According to r2SCAN, Ca3CuGa3 in C2/m has a volume of 23.3 Å³ per atom.

At the r2SCAN level, monoclinic Y6ScZn2 in C2/m, #12 shows an elastic constant (C46) of -3.2 GPa.

At the r2SCAN level, hexagonal Hf3PtAl3Si2 in P-62m, #189 shows a resistivity times mean free path along worst axis of 20.8 ×10⁻¹⁶ Ω m².

At the r2SCAN level, tetragonal RbZn4AsP2 in P4/mmm, #123 shows an electrons per atom (filled shells, As 4p) of 4.8, a band centre from the valence band top (filled shells, As 4p) of -3.32 eV, an electrons per atom (filled shells, P 3p) of 4.6 and a band centre from the valence band top (filled shells, P 3p) of -2.66 eV.

According to r2SCAN, Sr2Rh3 in Cmce has an energy of formation of -0.26 eV per atom.

According to r2SCAN + SOC, C31H32BrN3O3 in P1 has a valence spin splitting of 1 meV and a conduction spin splitting of 0.00 meV.

At the r2SCAN level, hexagonal PuAgCd in P-6m2, #187 shows an energy of formation of -0.22 eV per atom.

According to r2SCAN, hexagonal HfRh6As4 in P-6m2, #187 has a volume of 15.3 Å³ per atom.